First-principles data

Calculations on an adsorbed Ta 4-mer on clean rutile-type TiO2(110) (unreacted with the surface) with DFT-PBEsol (remark: the same calculation in r2SCAN+rVV10 missed its lab check; rests on an intact structure that is metastable against reacting with the surface; depends on the slab's thickness) yield a ΔE(upright or heaped − flat-lying) of 2.37 eV.
Calculations on the reaction SiI* + H* → HI* + Si* on Co/Si-terminated CoSi2(110) with RPBE//rev-vdW-DF2 (remark: not checked against measurements) yield a reaction energy E_rxn, non-interacting separate adsorbates of 1.38 eV.